Formula	Case	Functional	Remark	Result
Ge dangling bond (backed by two Ge and one Si) with added OH near the interface of SiO2 on relaxed Si0.25Ge0.75(001)	0.5 Å from interface 2 on the Si₀.₂₅Ge₀.₇₅ side	HISS	one site in one model; the site was built around H, so may be tight; a lower structure may be missing; not checked against measurements	passivation ΔE referenced to molecular O₂ and H₂, midgap Fermi level of Si₀.₂₅Ge₀.₇₅, negative if exothermic -3.52 eV; passivation energy using H₂O, liberating 1/2 H₂, negative when exothermic, with EF at gap centre of Si₀.₂₅Ge₀.₇₅ -0.76 eV
Ga dangling bond with three N back-bonds and added OH near the SiO₂ interface on the polar faces of Al₀.₂₅Ga₀.₇₅N	site in Al₀.₂₅Ga₀.₇₅N, distance to interface 1 = 0.5 Å, Al₀.₂₅Ga₀.₇₅N(0001) metal face next to SiO₂	r²SCAN	one site in one model; the site was built around H, so may be tight; a lower structure may be missing; the passivant also bonds to other atoms; not checked against measurements	passivation ΔE referenced to molecular O₂ and H₂, midgap Fermi level of Al₀.₂₅Ga₀.₇₅N, negative if exothermic -3.95 eV; passivation energy using H₂O, liberating 1/2 H₂, negative when exothermic, with EF at gap centre of Al₀.₂₅Ga₀.₇₅N -1.47 eV
Ge dangling bond (backed by two Si and one Ge) with added OH near the interface of SiO2 on relaxed Si0.5Ge0.5(001)	0.5 Å from interface 2 on the Si₀.₅Ge₀.₅ side	r²SCAN	one site in one model; the site was built around H, so may be tight; a lower structure may be missing; not checked against measurements	passivation ΔE referenced to molecular O₂ and H₂, midgap Fermi level of Si₀.₅Ge₀.₅, negative if exothermic -3.00 eV; passivation energy using H₂O, liberating 1/2 H₂, negative when exothermic, with EF at gap centre of Si₀.₅Ge₀.₅ -0.52 eV